First-principles data

formula; symmetry; functional; remark; E_f [eV per atom]
CeNiAlSn3; Cmcm; MS1; doubtful: it includes the strain energy of another functional's geometry; -0.43
BaGa6; Cmcm; vdW-DF2; doubtful: it includes the strain energy of another functional's geometry; -0.17